crystal & system & theory & remark & calculated band gap [eV] \\
\hline
coherent, periodic (110) multilayer of perovskite-phase SrTiO$_{3}$ and BaZrO$_{3}$ & alternating blocks of 2 and 2 cation layers, unstressed cell, SG P2 & DFT (PBEsol) & not checked against measurements & 2.4 \\